First-principles data

intermetallic Ti<sub>2</sub>Al<sub>3</sub> in P4/m, no. 83
functional: DFT (PBEsol)
N(E) within ~0.2 eV of E<sub>F</sub>: 0.616 states/eV per atom
isotropic shear modulus μ (Hill approximation): 83.01 GPa
E<sub>VRH</sub>: 201.2 GPa
stiffness matrix element C11: 211.2 GPa
stiffness matrix element C12: 62.98 GPa
stiffness matrix element C13: 79.02 GPa

BiScSb<sub>2</sub>Se<sub>6</sub> in Cm, no. 8, nanosheet, thickness 1 layer
functional: DFT-LDA
cleavage energy: 0.25 J m⁻²